Calculated properties

Task: estimate the r²SCAN+rVV10 result for the reaction OH* + H* → O* + H2(g) (elimination from an adsorbed fragment; the group's H leaves with the other site's H) at two bonded surface atoms (In-OH and N-H) on otherwise clean InN(10-10) (1.61 nm² cell) (remark: the surface rearranged as it relaxed).
Answer: QTAIM (Bader) charge of the reacting N atom at the transition state -1.25 e and QTAIM (Bader) charge of the reacting O atom at the transition state -1.09 e